Simulation summary

## monoclinic Zn2Pb2STe3 [Pm, #6]
GGA-PBEsol results
volume per atom: 29.1 Å3/atom